compound, functional, density of states within about 0.2 eV of the Fermi energy [states/eV per atom], average Fermi velocity [10⁵ m/s]
bcc wolfram, r²SCAN, 0.392, 8.479